{"compound": "SiH3(NEt2) adsorbed on bare W(110)", "system": "coverage 0.88 per nm², intact", "method": "r2SCAN+rVV10", "shortest Si_ads–W_surf bond distance [angstrom]": 2.54, "shortest N_ads–W_surf bond distance [angstrom]": 2.32, "shortest H_ads–W_surf bond distance [angstrom]": 1.81, "largest change in Si-H bond length on adsorption [angstrom]": 0.236, "largest change in Si-N bond length on adsorption [angstrom]": 0.132, "largest change in C-N bond length on adsorption [angstrom]": 0.033}